Computed values

CdMgO₄Zn₂ [P3m1, trigonal] by PBEsol (remark: doubtful: it includes the strain energy of another functional's geometry) -> ΔH_f -1.61 eV atom⁻¹